Simulation summary

According to r2SCAN+rVV10, Pd2Ba8As in P-1 has a layer height h from lowest to highest nucleus of 3.64 Å, a basal spacing of the crystal of 7.60 Å and a shortest interatomic distance between layers of 4.75 Å.
According to r2SCAN with HSE06 band edges, a tin-on-sulfur antisite (Sn_S) in SnS2 in Fd-3m (remark: further charges may be stable) has a ZPL (h⁺ capture at q = +2) of 1.26 eV, a d_FC (hole capture, initial charge state +2) of 0.52 eV, an average phonon energy for hole capture in charge state +2 of 24 meV, a lower bound on the electron–phonon coupling strength (Huang–Rhys S) for hole capture at defect charge +2 of 21.5, a classical barrier for nonradiative hole capture in charge state +2 of 0.26 eV and an emission peak energy for radiative hole capture in charge state +2 of 0.74 eV.
At the DFT (r2SCAN) level, a dilute N solute on Se's site in ZrSiSe in P4/nmm (remark: with a chemical potential of -1.65 eV for the replaced atom) shows a solution enthalpy referenced to the pure solute element of 0.21 eV.
According to DFT (r2SCAN), SiO2(110) surface in C222_1 (outermost layer O, subsurface Si) has a Δz of surface O (positive away from the slab center) of -0.14 Å.
At the hybrid DFT (HSE06) level, fluorine at the oxygen position (F_O) in PdCaP2O7 in Imma (site 8h at 0 0.06 0.7) shows a (+/0) CTL above the VBM of 1.39 eV and a donor ionization energy (+/0) of 0.99 eV.
At the hybrid DFT (HSE06) level, alpha-Cr2SrO4(011) surface (outermost layer half a plane of O, subsurface Sr, from the bulk band edges) shows an ionization energy of 5.5 eV.
According to hybrid DFT (HSE06), double perovskite IrCaBa2O6(100) surface (outermost layer O, subsurface 2 Ba, from the bulk band edges) has a conduction band minimum below the vacuum level of 3.2 eV.
According to r2SCAN with HSE06 band edges, rutile SnO2 in P4_2/mnm has a p-type pinning energy E_pin(p) − E_VBM of 0.57 eV and an n-type Fermi-level limit below the conduction band edge of -2.45 eV.
According to DD-RSH-CAM, a selenium vacancy defect (v_Se) in SiSe2 in I-42d has a (2+/0) CTL above the VBM of 0.94 eV, a (2+/0) CTL below the CBM of 2.76 eV, an acceptor ionization energy (0/-) of 2.77 eV, a (0/-) CTL below the CBM of 0.93 eV, a (-/2-) CTL above the VBM of 2.95 eV and a (-/2-) CTL below the CBM of 0.75 eV.
At the DFT (r2SCAN) level, BeRb2F4(010) surface in Pnma (outermost layer F, subsurface Rb2BeF2) shows a surface formation energy of 0.3 J/m^2.
At the DFT (r2SCAN) level, Zr5Sb3(010) surface in Pnma (outermost layer Sb, subsurface Zr) shows a scalar surface stress ½ Tr f (positive if tensile) of 1.6 N/m.
According to DFT (r2SCAN), a neutral Ca vacancy in CaAuGa in Pnma (Ca-rich) has a defect formation enthalpy ΔH_f of 2.8 eV.